Calculated properties

formula, space group, case, functional, remark, formation energy with Fermi level in mid gap [eV]
breyite (CaSiO₃), -, "Li at the Ca position, 2i site at (0.41, 0.77, 0.35), under the growth conditions most favorable for the defect", r2SCAN with HSE06 band edges, -, 0.21
strontium aluminum oxide (SrAl₄O₇), #15, "Sm at the Sr position, growth conditions giving the lowest defect formation energy", r2SCAN with HSE06 band edges, further charges may be stable, -0.85
bismuth tantalum oxide (Bi₄Ta₂O₁₁), #2, "Sn at the Bi position, 2i site at (0.07, 0.05, 0.32), under the growth conditions most favorable for the defect", r2SCAN with HSE06 band edges, -, 1.32
strontium magnesium copper arsenide (Sr₃Mg₂Cu₂As₄), #164, "Al at the Mg position, growth conditions giving the lowest defect formation energy", r2SCAN with HSE06 band edges, -, 0.55
β-PbO, #57, "C at the O position, growth conditions giving the lowest defect formation energy", r2SCAN+rVV10 with HSE06 band edges, -, 3.11
Ti2RhIrAs2, Pm, "Ir vacancy, site 1b at 0.69 0.5 0.56, in the growth that favours it most", r2SCAN with HSE06 band edges, -, 1.60
In2GaF5, C2/c, "Zn on Ga's site, in the growth that favours it most", r2SCAN+rVV10 with HSE06 band edges, further charges may be stable, 0.44
BiGaTeO₆, #149, "H interstitial defect, growth conditions giving the lowest defect formation energy", r2SCAN with HSE06 band edges, -, 0.68
LiSeF₅, #9, "O at the F position, 4a site, fractional coordinates 0.33, 0.48, 0.3, growth limit where the defect forms most readily", r2SCAN with HSE06 band edges, -, 0.65
zincospiroffite (Zn₂Te₃O₈), -, "F at the O position, 8f site at (0.2, 0.39, 0.19), most favorable growth conditions for the defect", r2SCAN with HSE06 band edges, -, 0.53
ordered W₀.₅Mo₀.₅S₂, #38, "native Mo interstitial, growth conditions giving the lowest defect formation energy", r2SCAN+rVV10 with HSE06 band edges, -, 3.91
BaYCuTe₂Se, #63, "Nd at the Y position, growth conditions giving the lowest defect formation energy", r2SCAN+rVV10 with HSE06 band edges, -, 0.10